Formula & Space group & Theory & Average volume per atom [Å³/atom] \\
\hline
Ba$_{3}$Ag$_{2}$Zn & Pnma & DFT (r2SCAN) & 37 \\